First-principles data

According to HSE06, InSnI3 [Pnma] has a calculated direct gap E_g^dir of 2.55 eV and a calculated E_g (with SOC) of 2.24 eV.

At the HSE06 level, Hf3Sn7O20 [P2/m] shows a calculated direct gap E_g^dir of 3.18 eV, a calculated E_g (with SOC) of 3.18 eV, a volumetric mass density of 7.66 g/cm3 and an energy relative to competing phases of 12 meV atom⁻¹.